crystal & case & functional & remark & centre-to-ligand Se–C distance [angstrom] & d(Se–N) [angstrom] & C-Se-N bond angle [degrees] \\
\hline
gaseous SeMe(NHtBu)⁺ & doublet, cation of: (tert-butylamido)(methyl)selenium & ωB97X-D3(BJ) & the ion is at best metastable & 1.920 & 1.757 & 98 \\